PBEsol gives the (11-20) surface of Nb2CSi [P63/mmc] (8.0 Å film) a density of states within about 0.2 eV of the Fermi level of 0.507 states/eV per atom.
PBEsol gives ScCuOS [No. 166] (remark: without LO-TO splitting) a highest zone-center phonon of 501 cm-1.